DFT results

DFT-r2SCAN gives TaW2 (Fd-3m) a G of 95 GPa and a Young's modulus of 255 GPa.